Computed values

CdI2-type TiTe2, Ir_Ti defect, substitution level 1/9
functional: rVV10
substitution energy E_sub: 1.7 eV